Calculated properties

- K2HfF4BrCl (space group Cm), pressure: 1.5 GPa: EV93 mean electronic relative permittivity 2.450, long-wavelength refractive index (mean over directions) 1.565
- K6Au4BrCl (space group I4/mmm): r²SCAN (remark: doubtful) mean electronic relative permittivity 4.808, long-wavelength refractive index (mean over directions) 2.193
- LuVO4 (space group Cmcm): EV93 mean electronic relative permittivity 3.850, long-wavelength refractive index (mean over directions) 1.962
- KScSeTe (space group R3m): GGA-PBEsol mean electronic relative permittivity 7.996, long-wavelength refractive index (mean over directions) 2.828